Computed values

C3Hf4Zn (space group P63/mmc) by r2SCAN => formation energy from the elements -0.9 eV/atom